Simulation summary

crystal & functional & remark & thermochemical threshold at 0 K [eV] \\
\hline
the gas-phase ion-pair formation e⁻ + GeH2F → GeH2⁺ (as loosely held pieces) + F⁻ + e⁻ & r2SCAN-D4//ωB97X-D3(BJ) & not checked against measurements & 10.03 \\
dissociative attachment process e + AsH$_2$Br → H + AsHBr⁻ in the gas phase & PBE0-D3(BJ)//ωB97X-D3(BJ) & not checked against measurements & 1.31 \\